DFT (PBEsol) run on hexagonal β-CCuNS, vanadium atom occupying a Cu lattice site, 1 out of 8 finished: unit-cell parameter a = 3.764 angstrom, cell length c = 10.95 angstrom, average nearest-neighbor distance at the doped site = 1.939 angstrom, ΔV_atom/V_atom = 0.963 %
r2SCAN meta-GGA run on CuGe2PdSr (I-4m2, No. 119), Zn atom occupying a Ge lattice site (ZnGe), 1 out of 10 finished: unit-cell parameter a = 4.350 angstrom, cell length c = 10.20 angstrom, mean dopant-site bond length (CN = 5) = 2.613 angstrom, ΔV_atom/V_atom = 0.484 %
r2SCAN meta-GGA run on YSc2O4 (Cmcm) finished: unit-cell parameter a = 3.120 angstrom, unit cell dimension b = 10.33 angstrom, cell length c = 10.29 angstrom
r2SCAN meta-GGA run on GaLa2NY (P4/mmm, No. 123) finished: unit-cell parameter a = 5.068 angstrom, cell length c = 4.783 angstrom
r2SCAN meta-GGA run on face-centered cubic elemental silver, substitutional Zr impurity (ZrAg), 1 out of 27 finished: unit-cell parameter a = 4.120 angstrom, mean dopant-site bond length (CN = 12) = 2.926 angstrom, ΔV_atom/V_atom = 1.234 %
r2SCAN meta-GGA run on MgS3Zn2 (Cmc2_1, No. 36) finished: unit-cell parameter a = 11.64 angstrom, unit cell dimension b = 6.722 angstrom, cell length c = 6.317 angstrom
HSE06 hybrid DFT run on SrLa2RuO6 (R-3) finished: unit-cell parameter a = 6.094 angstrom, cell length c = 13.73 angstrom
r2SCAN meta-GGA run on pyrolusite (manganese dioxide), Fe atom occupying a Mn lattice site (FeMn), 1 out of 8 finished: unit-cell parameter a = 4.374 angstrom, cell length c = 2.857 angstrom, mean dopant-site bond length (CN = 6) = 1.864 angstrom, ΔV_atom/V_atom = -0.576 %
HSE06 hybrid DFT run on LaO6PtSb (P312, No. 149) finished: unit-cell parameter a = 5.254 angstrom, cell length c = 5.204 angstrom, density = 7.364 g/cm3, mean NN distance = 2.041 angstrom, closest atom–atom distance = 1.990 angstrom
r2SCAN meta-GGA run on CdGe2O5 (P-1, No. 2) finished: unit-cell parameter a = 5.347 angstrom, unit cell dimension b = 5.537 angstrom, cell length c = 6.925 angstrom
r2SCAN meta-GGA run on AgF6Re (R-3, No. 148) finished: unit-cell parameter a = 5.259 angstrom, cell length c = 15.14 angstrom
r2SCAN meta-GGA run on Ag3Se3Sn (R-3, No. 148), Ga atom occupying a Sn lattice site (GaSn), 1 out of 4 finished: unit-cell parameter a = 7.281 angstrom, cell length c = 21.53 angstrom, mean dopant-site bond length (CN = 6) = 2.696 angstrom, ΔV_atom/V_atom = -1.073 %
DFT (PBEsol) run on FeCo2Ga (Fm-3m), Cr substituting for Fe, 12.5% Cr finished: unit-cell parameter a = 5.638 angstrom, mean dopant-site bond length (CN = 8) = 2.452 angstrom, ΔV_atom/V_atom = 0.064 %
r2SCAN meta-GGA run on monoclinic aluminium niobate (C2/m, No. 12), Sb atom occupying a Nb lattice site (SbNb), 1 out of 6 finished: unit-cell parameter a = 12.12 angstrom, unit cell dimension b = 3.779 angstrom, cell length c = 6.462 angstrom, mean dopant-site bond length (CN = 6) = 1.990 angstrom, ΔV_atom/V_atom = -0.023 %
r2SCAN meta-GGA run on VPd8 (I4/mmm) finished: unit-cell parameter a = 8.247 angstrom, cell length c = 3.864 angstrom
DFT (PBEsol) run on GaMnPd2 (P4/mmm, No. 123) finished: unit-cell parameter a = 3.962 angstrom, cell length c = 3.616 angstrom